According to r2SCAN meta-GGA, Lu(CN2)F (Pmmm) has a calculated density of 4.78 g/cm3, an energy relative to the most stable decomposition products of 43 meV/atom and an atomization energy per atom of 6.28 eV atom⁻¹. According to r2SCAN meta-GGA, CsCuH2 (Immm) has a calculated density of 4.26 g/cm3 and an atomization energy per atom of 2.52 eV atom⁻¹. At the r2SCAN meta-GGA level, UNpReB6 (Pbam) shows a calculated density of 12.39 g/cm3, an energy relative to the most stable decomposition products of -13 meV/atom, an atomization energy per atom of 6.67 eV atom⁻¹ and a DOS at E_F of 0.40 per eV per atom. According to DFT (PBEsol), hexagonal PbF2 (lead(II) fluoride) (P-62c) has a calculated density of 8.59 g/cm3. When PbF2 (phase not stated) is measured, the density is 8.2 g/cm³ (given as relative density).